formula  space group  case  functional  remark  result
trigonal CrTiNbN3  #156  -  GGA-PBEsol  -  E_f -1.24 eV per atom
orthorhombic AgSeVO5  #57  under biaxial strain of +1.5% in the (100) plane, other dimensions fixed  MACE-MPA-0 (machine-learned potential)  -  strain-induced change in total energy 2.990 meV per atom; average in-plane stress (tensile positive) 2.149 GPa
rhombohedral Pd4Ni3  #166  -  GGA-PBEsol  -  near-Fermi-level density of states (DOS, window half-width ≈ 0.2 eV) 1.622 states/eV per atom; electron spin polarization in an energy window around EF -67.78 %; largest single-site spin moment (m_max) 0.908 μ_B
Sn4S5Se3  -  sheet, +1% uniaxial strain in its plane, at right angles to a shortest lattice vector  SCAN  doubtful  electron affinity 5.08 eV
orthorhombic MgSnO3 (magnesium metastannate)  #62  -  PET-OMat-S (machine-learned potential)  -  volume 11.4 Å³ per atom
trigonal SrGaAl2Si  #164  [1-100] axis strained by +2%, remaining dimensions unchanged  GGA-PBE  -  computed energy gap 0.00 eV
TiSn3S4Se4  -  sheet  GGA-PBE  -  average distance from each atom to its closest neighbor 2.591 Å; vertical distance between the top and bottom atoms 3.302 Å; length of lattice vector a 3.707 Å; b 12.99 Å; mean bond length between the Ti site and its 6 nearest neighbours 2.546 Å
BaSrZr2O6  P4/mmm  -3% biaxial strain in the (001) plane  LDA  -  length of lattice vector a 3.988 Å; cell parameter along the c axis 8.348 Å; mass density 6.295 g/cm3; average distance from each atom to its closest neighbor 2.178 Å; shortest Zr–neighbor distance in the first coordination shell 1.994 Å; maximum first-shell bond length around zirconium 2.118 Å